DFT results

| formula | symmetry | case | theory | calculated band gap [eV] | observed |
|---|---|---|---|---|---|
| 1T-HfSe2 | #164 | -0.5% uniaxial deformation along [11-20] | CAM-B3LYP | 3.65 | unstrained HfSe2 (CdI2 type, P-3m1): band gap = 1.13 eV (indirect, optical absorption) |